Calculated properties

With r²SCAN, we obtain for Ir2MgSc8 (C2/m) a mean Bader atomic volume of scandium of 15.4 Å^3, a mean Bader atomic volume of magnesium of 39.4 Å^3 and a mean Bader atomic volume of iridium of 40.2 Å^3.

Calculations on Ga2In2IrSr (Pmma) with r²SCAN yield a ρλ along the worst axis of 46.1 ×10⁻¹⁶ Ω m².

With r2SCAN + SOC, we obtain for C10H10N2NiS8 (P21/c) a magnitude of the valence-band spin splitting of 0.00 meV, a spin-splitting parameter α of the valence band of 0.00 eV Å, a conduction-electron spin splitting of 0.00 meV and a coefficient α of the linear-in-k spin splitting in the conduction band of 0.00 eV Å.

With r²SCAN, we obtain for InLa5Pt2 (I4/mcm) a volume of 30.1 Å3/atom.

With r²SCAN, we obtain for GeHf2Sb3 (P-4m2) a volume-normalized absorption cross section of a small nanosphere in water (400–700 nm) of 10 μm²/μm³ and a volume-normalized absorption cross section of a small nanosphere in water (700–1350 nm) of 4.4 μm²/μm³.

With r2SCAN+U, we obtain for Sr2RhPuO6 (P21/c) a volume of 13.6 Å3/atom.

With r²SCAN, we obtain for Ca3GaIn (Cmcm) a ΔHf of -0.43 eV per atom.

Calculations on Co2Li5Ni3O10 (P-1) with r2SCAN+U shifted to the HSE06 gap yield a n(589 nm) at 39° from the a axis of 0.16, a n(589 nm) at 38° from the b axis of 3.17 and a refractive index at 589 nm at 41° to the c axis of 3.35.

Calculations on C16H14N2OS (P21) with r2SCAN+rVV10 shifted to the HSE06 gap yield a nb(589 nm) of 1.78, a refractive index nearly perpendicular to (100) at a wavelength of 589 nm of 1.90 and a refractive index at 589 nm at 7° to the c axis of 2.20.

Calculations on MgO6Rb2Te2 (R-3m) with r²SCAN yield a Te–O nearest-neighbor distance of 1.87 Å, a Mg–O nearest-neighbor distance of 2.16 Å and a Rb–O nearest-neighbor distance of 2.86 Å.

Calculations on Zr2Cu2Zn (P4/mbm) with r²SCAN yield a mean Bader atomic volume of zirconium of 15.0 Å^3, a mean Bader atomic volume of copper of 17.8 Å^3 and a mean Bader atomic volume of zinc of 18.8 Å^3.

With r2SCAN+U shifted to the HSE06 gap, we obtain for VO2(M1) (P21/c) a calculated absorption onset energy minus bandgap of 0.24 eV, a threshold energy for direct absorption of 10 per micrometer of 2.49 eV, an α at 589 nm (direct transitions only) of 0.00 per μm and a limiting efficiency of a 0.5-micrometre-thick solar cell based on the direct absorption spectrum of 16.7 %.